First-principles data

[PBEsol+D3(BJ)] zinc-blende ZnS, neutral zinc vacancy defect (Vac_{Zn}), supercell of 32 atoms, under sulfur-rich conditions (remark: doubtful: it includes the strain energy of another functional's geometry): energy of formation = 2.57 eV
[GGA-PBEsol] BaSrHfTiO6 (Pmm2, #25): compression modulus = 152 GPa
[LDA] HfTi3AlN3 (P-3m1): length of lattice vector a = 2.995 Å, unit-cell edge length c = 23.50 Å
[r²SCAN] HfPtSSe3 (Pm), sheet, 2 layers: harmonic average of the effective mass of holes over crystal directions = 0.584 m_0
[GGA-PBEsol] FeCo2Ni3 (1 0 0) surface (C2/m, #12), 4.0 Å slab: mean distance to the closest neighbouring atom = 2.375 Å, height difference between the highest and lowest nuclei in the film = 2.058 Å, smallest interatomic separation = 2.361 Å
[GGA-PBEsol] FeRu (1 1 0) surface (P4/mmm, #123), 3.6 Å slab (remark: doubtful): γ_surf = 3.34 J m-2
[GGA-PBEsol] WC-type NbN (11-20) surface, 8.8 Å slab: γ_surf = 3.22 J m-2
[GGA-PBEsol] Pb2MgSeTe2 (1 1 0) surface (I4mm, #107), 12.6 Å slab: E_vac − E_CBM = 4.02 eV
[GGA-PBEsol] HfPtS2Te2 (Pm, #6), two-dimensional (2D) nanosheet, 2-layer-thick film: calculated bandgap energy = 0.00 eV
[revTPSS] AlTaO4 (P2/c, #13), molybdenum-for-tantalum substitution (Mo_{Ta}), 1/4 substitution: total magnetization of the cell = 1 Bohr magnetons, maximum local spin moment = 0.787 Bohr magnetons
[PBE+D3(BJ)] Mo2SSe3 (P3m1), Bi substituting for Mo (next to 6 Se), 1 in 8: length of lattice vector a = 3.302 Å, unit-cell edge length c = 12.67 Å, average nearest-neighbor distance at the 6-coordinate dopant site = 2.800 Å, relative variation of the volume per atom = 4.488 %
[GGA-PBE] CoNi3Si8 (P4/mmm, #123), copper-for-nickel substitution (Cu_{Ni}) (site 1 of 2), 1/12 substitution: ΔE_sub = 1.93 eV
[PET-MAD-S 1.6 (machine-learned potential)] ZrSiC2 (R3m, #160) (remark: doubtful: the cell is unstable against strain in DFT): stiffness matrix element C44 = 29.35 GPa, Hill-averaged Poisson ratio = 0.327, longitudinal sound velocity vl (polycrystalline) = 7.333 km/s, polycrystalline shear wave velocity = 3.716 km/s, Debye temperature derived from elastic moduli = 521.9 K
[PBE+D3(BJ)] InGaN2 (P3m1), (11-20) surface, 8.4 Å film: E_vac − E_CBM = 4.60 eV
[GGA-PBEsol] TiAl3O6 (R3, #146), neutral titanium vacancy defect (Vac_{Ti}), 40-atom supercell, referenced to the pure elements: energy of formation = 1.02 eV
[PBE+D3(BJ)] BiTaS4 (Cm, #8), two-dimensional (2D) nanosheet, 2-layer-thick film (remark: doubtful: the cells may differ in a second way, such as a distortion that only some of them made, so their differences needn't come from the stated change): vacuum work function = 6.18 eV
[PBEsol+D3(BJ)] RbAuS (1 0 0) surface (Cmcm, #63), 16.5 Å slab: E_vac − E_CBM = 2.40 eV
[vdW-DF-C09] W2S3Te (Pmc21): harmonic average of the effective mass of holes over crystal directions = 0.861 m_0
[PBE+D3(BJ)] LiSbSe2 (P4/nmm, #129) (remark: doubtful: the cell is unstable against strain in DFT): stiffness matrix element C11 = 96.51 GPa, stiffness matrix element C12 = 43.21 GPa, stiffness matrix element C13 = 16.21 GPa, stiffness matrix element C33 = 65.52 GPa, stiffness matrix element C44 = -43.02 GPa
[GGA-PBEsol] GeHfN2O (Cm, #8): electron effective mass m* = 0.56 m_0
[r²SCAN] LaScSb (I4/mmm, #139), neutral antimony vacancy defect (Vac_{Sb}), supercell size: 30 atoms: near-Fermi-level density of states (DOS, window half-width ≈ 0.4 eV) = 1.302 states/eV per atom
[GGA-PBEsol] MgO (Fm-3m), N substituting for O, 1 in 16: total magnetization of the cell = 1 Bohr magnetons, maximum local spin moment = 0.436 Bohr magnetons
[MEAM (force field)] Fe4Co (0 0 1) surface (I4/mmm, #139), 21.4 Å slab: γ_surf = 2.52 J m-2
[GGA-PBE] thortveitite-type Sc2Si2O7: calculated bandgap energy = 4.29 eV
[PET-OMat-S (machine-learned potential)] W2MoSi6 (Fmmm): compression modulus = 211 GPa
[r2SCAN0] CdHg3SeSTe2 (Cm, #8) (remark: doubtful: it includes the strain energy of another functional's geometry): energy of mixing ΔE_mix (reference states: CdHg3Se2Te2 and CdHg3S2Te2, both in space group Cmm2) = -6.765 meV per atom
[GGA-PBEsol] Al, slab model of the (0001) surface, around 12 Å in thickness: calculated bandgap energy = 0.00 eV
[GGA-PBE] rhombohedral WS2: calculated bandgap energy = 0.90 eV [expt.: optical gap 2.07 eV (3R)]
[PET-OMat-S (machine-learned potential)] defect chalcopyrite ZnGa2S4 (I-4), neutral Zn vacancy, 35-atom cell, from the pure elements: energy of formation = 3.92 eV
[rev-vdW-DF2] Ge2SeTe (P21/m): length of lattice vector a = 4.273 Å, lattice constant b = 4.093 Å, unit-cell edge length c = 11.80 Å, mass per unit volume = 5.705 g cm⁻³, mean distance to the closest neighbouring atom = 2.685 Å, lattice parameter β (conventional cell) = 97.26 degrees
[GGA-PBEsol] Na3SbO3 (I-43m, #217), neutral antimony vacancy defect (Vac_{Sb}), supercell size: 28 atoms: mean radial shift ⟨Δr⟩ of the defect's first neighbours (negative if inward) = 0.270 Å, largest host-atom relaxation distance = 0.271 Å
[GGA-PBEsol] NaTl (Fd-3m), (001) surface, 9.3 Å film (remark: doubtful): near-Fermi-level density of states (DOS, window half-width ≈ 0.2 eV) = 0.585 states/eV per atom